At the r²SCAN level, a neutral missing Sn atom (V(Sn)) in ordered Sn0.125Ge0.875 (space group No. 215) (32-atom cell, Ge-rich) (remark: doubtful: it includes the strain energy of another functional's geometry) shows a formation energy of 3.59 eV.

At the GGA-PBE level, neutral antisite Au on the Y sublattice (Au(Y)) in MgAgAs-type YAuPb (24-atom cell, from the pure elements) shows a formation energy of 3.38 eV.

According to PBE+D3, neutral antisite Se on the S sublattice (Se(S)) in SnSSe (space group No. 164) (24-atom cell, from the pure elements) (remark: doubtful: it includes the strain energy of another functional's geometry) has a formation energy of 0.23 eV.

At the MS2 level, a neutral missing S atom (V(S)) in rock salt PbS (32-atom cell, Pb-rich) (remark: doubtful: it includes the strain energy of another functional's geometry) shows a formation energy of 1.07 eV.

According to MACE-MPA-0 (machine-learned potential), a neutral missing Hf atom (V(Hf)) in CrTiHfN3 (space group No. 44) (30-atom cell, from the pure elements) has a formation energy of 3.03 eV.

At the r²SCAN level, a neutral missing Ge atom (V(Ge)) (next to 3 C) in Ge3C (space group No. 186) (32-atom cell, Ge-rich) (remark: doubtful: it includes the strain energy of another functional's geometry) shows a formation energy of 0.17 eV.

At the PET-OMat-S (machine-learned potential) level, a neutral Pt-on-Ag antisite in L11 PtAg (space group R-3m) (32-atom cell, Pt-rich) shows a formation energy of 0.18 eV.

At the r²SCAN level, a neutral missing Te atom (V(Te)) (site 1 of 4) in a sheet of Sb4AsTe4Br (20-atom cell, from the pure elements) (remark: doubtful: it includes the strain energy of another functional's geometry) shows a formation energy of 1.00 eV.

According to GGA-PBE, a neutral missing Se atom (V(Se)) (next to 1 Mg and 3 Zn) in MgZnSSe (space group No. 156) (48-atom cell, from the pure elements) has a formation energy of 3.57 eV.

At the RPBE level, a neutral missing Zn atom (V(Zn)) in cubic ZnSe (32-atom cell, Zn-rich) (remark: doubtful: it includes the strain energy of another functional's geometry) shows a formation energy of 2.44 eV.

At the MACE-MPA-0 (machine-learned potential) level, a neutral missing O atom (V(O)) (next to 1 Hf and 2 Si) in HfSiO4 (space group No. 65) (24-atom cell, from the pure elements) shows a formation energy of 5.56 eV.

According to rev-vdW-DF2, the neutral S self-interstitial (S(i)) in WSSe (space group No. 156) (36-atom cell, from the pure elements) has a formation energy of 1.24 eV.

At the PET-OMat-S+D3(BJ) (machine-learned potential) level, neutral antisite In on the Ga sublattice (In(Ga)) (site 2 of 3) in ordered In0.25Ga0.75Te (space group No. 156) (32-atom cell, from the pure elements) shows a formation energy of 0.11 eV.

At the GGA-PBEsol level, neutral antisite Ti on the W sublattice (Ti(W)) in WTiC2 (space group No. 187) (32-atom cell, from the pure elements) (remark: doubtful) shows a formation energy of -1.19 eV.

At the PET-MAD-S 1.6 (machine-learned potential) level, a neutral Co vacancy in B20 CoSi (space group P213) (32-atom cell, Si-rich) shows a formation energy of 0.28 eV.

According to r²SCAN, a neutral H interstitial in Ti2AlN (space group P63/mmc) (32-atom cell, from the pure elements) (remark: doubtful: it includes the strain energy of another functional's geometry) has a formation energy of 0.11 eV.

At the SevenNet-0 (machine-learned potential) level, neutral O in an interstitial position (O(i)) in TiN (space group No. 71) (under +1% of biaxial strain in the (110) plane, 32-atom cell, N-rich) shows a formation energy of 1.17 eV.

According to PET-OMat-S (machine-learned potential), neutral N in an interstitial position (N(i)) in TiAl (space group No. 187) (36-atom cell, Ti-rich) has a formation energy of -1.63 eV.

According to GGA-PBE, a neutral missing Cu atom (V(Cu)) in MgCu2ZrC2 (space group No. 123) (24-atom cell, from the pure elements) has a formation energy of 1.73 eV.

According to MACE-MPA-0 (machine-learned potential), the neutral Ga self-interstitial (Ga(i)) in Ga5AlP6 (space group No. 6) (24-atom cell, from the pure elements) has a formation energy of 3.00 eV.

According to GGA-PBEsol, a neutral missing Zr atom (V(Zr)) in Zr2N (space group No. 136) (24-atom cell, Zr-rich) has a formation energy of 4.17 eV.

At the GGA-PBE level, a neutral missing Ru atom (V(Ru)) in RuAl (space group No. 166) (under +1% of biaxial strain in the (111) plane, 32-atom cell, Ru-rich) (remark: doubtful: it includes the strain energy of another functional's geometry) shows a formation energy of 1.51 eV.

According to LDA, neutral Li in an interstitial position (Li(i)) in ordered Ge0.75Si0.25 (space group No. 156) (36-atom cell, Ge-rich) has a formation energy of -0.09 eV.

At the LDA level, the neutral Zn self-interstitial (Zn(i)) in Hg2ZnTeS2 (space group No. 8) (30-atom cell, from the pure elements) (remark: doubtful: it includes the strain energy of another functional's geometry) shows a formation energy of 0.99 eV.